Simulation summary

According to r2SCAN+D4, NH4H2PBr2 (P21/m) has a crystal density of 2.12 g/cm³.
According to r2SCAN+rVV10, CsHg4Cl5 (P4/nmm) has a theoretical energy gap of 1.88 eV.